Simulation summary

| crystal | method | remark | n-type SBH [eV] | p-type SBH [eV] |
|---|---|---|---|---|
| fcc Cu(111) contact to triclinic HfZrO4(110) [baddeleyite (110)], coincidence cell 4 | r2SCAN+rVV10 with HSE06 band edges | this method failed a lab check: a barrier's change between two metals on one substrate | 1.92 | 3.45 |